Computed values

compound	space group	case	theory	remark	result
Co2Ni7	P-31m	(11-20) surface, 4.2 Å film	HSE12	doubtful: the run may have ended in a false, metastable or unconverged electronic or spin state	magnetic moment 1.21 μ_B/atom
CoCu2Al4	Cm	(010) surface plane, 4.1 Å thick	LDA	-	magnetic moment 0.13 μ_B/atom
InGaAsSb	P222_1	(110) surface plane, 13.0 Å thick	HSE06	-	calculated direct band gap 1.118 eV
Sc3Pt2Ga3	P-62m	(10-10) surface plane, 6.1 Å thick	HSE06	doubtful: it includes the strain energy of another functional's geometry	specific surface energy 1.67 J/m²